rhombohedral ordered HgSe$_{0.75}$Te$_{0.25}$ in R3m was studied in BEEF-vdW, where its B$_0$ equals 34 GPa.
Within GFN1-xTB (tight binding), Ru in R-3m is found to have a lowest zone-center optical phonon frequency (negative if imaginary) of 105.2 cm-1.